## unsupported 5-cation-layer Hf0.5Zr0.5O2 (111) slab cleaved from the monoclinic P21/c phase, Hf and Zr in alternate planes, with 4 HF taken up on each face per 49 Å² cell
r²SCAN+rVV10 results
remark: not checked against measurements; sensitive to the arrangement of H
mean d(cation–H2O) for H2O bonded to 1 cation on the face with lower E_vac: 2.25 Å
atoms-in-molecules (AIM) charge averaged over H2O species bonded to 1 cation on the face with the lower-lying vacuum level: 0.06 e

## a free-standing (011) film of 6 cation layers cut from polar orthorhombic (Pca21) ZrO2, polar axis c, with 3 H2O taken up on each face and 1 × (H⁺ taken off on the positive face and H⁺ added on the negative face) per 38 Å² cell
r²SCAN+rVV10 results
remark: not checked against measurements
mean M–(μ_1-H2O) distance on the P− side: 2.43 Å
mean atoms-in-molecules (AIM) charge of H2O linked to 1 cation on the negatively poled face: 0.00 e